Calculated properties

Ba₂OICl (space group Ima2, No. 46) by r2SCAN+rVV10 -> density 4.66 g/cm³, energy above competing phases 31 meV/atom, cohesive energy 4.73 eV/atom
FeScO₂ (space group R3̄m, No. 166), double counting: following, kelvin: 600 by PBEsol+DMFT at 600 K -> magnetic ions' share of the states at the poorer edge of that gap 71 %
SbN (antimony nitride) (space group Pnma, No. 62) by r2SCAN+rVV10 -> net moment 0.0 μB per atom
perovskite rubidium manganese fluoride (space group Pm3̄m, No. 221) by spin-polarised G₀W₀@HSE06 -> margin from the conduction edge up to the lowest empty d level by G0W0 from HSE06 2.61 eV
TlAgO₂ (space group P6₃/mmc, No. 194) by r²SCAN -> net moment 0.0 μB per atom
NaSn₂P₂ (space group R3̄m, No. 166) by r2SCAN+rVV10 -> net moment 0.0 μB per atom
LiIrB (space group Fddd, No. 70) by r²SCAN -> energy of formation -0.6 eV per atom
Li₄MgP₂ (space group R3̄m, No. 166) by r²SCAN -> theoretical band gap 1.1 eV
BaLuCuFeO₅ (space group P4mm, No. 99) by r2SCAN+U -> density 7.43 g/cm³, energy above competing phases -8 meV/atom
Pb3(PO4)2 (space group C2/m) by GGA-PBE -> energy of formation -1.9 eV per atom [measured: Pb3(PO4)2 (C2/c): formation enthalpy = -620.3 kcal/mol (single crystal, 298 K)]
AlBSO6 (space group P1) by HSE06 -> theoretical band gap 7.5 eV
KTlS (space group P21/m) by r2SCAN+rVV10 -> density 4.97 g/cm³, energy above competing phases -28 meV/atom, cohesive energy 3.00 eV/atom
PbHfF₆ (space group Fm3̄m, No. 225) by r²SCAN -> net moment 0.0 μB per atom
Tl₂Cd₂Te₃ (space group P4₁2₁2, No. 92) by r²SCAN -> volume 35 Å³ per atom
SrCdHf2O6 (space group R3) by r2SCAN+rVV10 -> volume 13 Å³ per atom
CsRuWO₆ (space group Imma, No. 74) by r²SCAN -> density 6.37 g/cm³, cohesive energy 5.44 eV/atom
Rb₂Pb₃O₇ (space group P2/m, No. 10) by r2SCAN+rVV10 -> theoretical band gap 0.8 eV
CsAcSiS₄ (space group P2₁2₁2₁, No. 19) by HSEsol -> energy of formation -1.7 eV per atom
Rb₂CuFeF₆ (space group I4/mmm, No. 139) by r2SCAN+U (remark: the magnetic order is undecided) -> largest atomic moment 3.36 μB, magnetisation 0.00 T, lead of parallel spins over the best other order 0.0 meV per magnetic atom
strontium chromium rhenium oxide double perovskite (space group I4/m, No. 87) by r2SCAN+U -> energy of formation -2.7 eV per atom
pyrite-type NiSe2 (space group Pa-3) by r²SCAN -> magnetisation 0.00 T, lead of parallel spins over the best other order -122 meV per magnetic atom
Na₂NiTi₅O₁₂ (space group Pm, No. 6) by r2SCAN+rVV10 -> largest atomic moment 1.57 μB, magnetisation 0.00 T, lead of parallel spins over the best other order -15 meV per magnetic atom
FeF₃ (iron(III) fluoride) (space group P6₃/mmc, No. 194) by r2SCAN+U -> energy of formation -2.5 eV per atom [measured: FeF3 (R-3c): formation enthalpy = -1045 kJ/mol (298 K)]
TiNiBe (space group Cmcm, No. 63) by r²SCAN (remark: the magnetic order is undecided) -> net moment 0.2 μB per atom
ThIrPN (space group P4/nmm), no spin by r²SCAN -> density 11.31 g/cm³, cohesive energy 6.74 eV/atom, states at Fermi level 0.269 per eV per atom
Ca₃Mn₂N₂F₄ (space group Immm, No. 71) by HSE06 -> largest atomic moment 3.80 μB, magnetisation 0.00 T, lead of parallel spins over the best other order -449 meV per magnetic atom
Si₂SeS₃ (space group P2₁, No. 4) by r2SCANh -> energy of formation -0.7 eV per atom
HfZrN₃ (space group C2/m, No. 12) by r²SCAN -> volume 12 Å³ per atom
FeNbF₆ (space group P1̄, No. 2) by r2SCAN+U -> largest atomic moment 3.45 μB, magnetisation 0.31 T, lead of parallel spins over the best other order 5 meV per magnetic atom
Tl₂Nb₂O₇ (space group Imma, No. 74) by HSE06 -> volume 14 Å³ per atom
TlBiO₃ (space group R3̄, No. 148) by r²SCAN -> volume 19 Å³ per atom
OsO2 (space group P21) by GGA-PBEsol -> energy of formation -0.9 eV per atom [measured: OsO2 (P42/mnm): formation enthalpy = -70.4 kcal/mol, or -1.02 eV/atom (298 K)]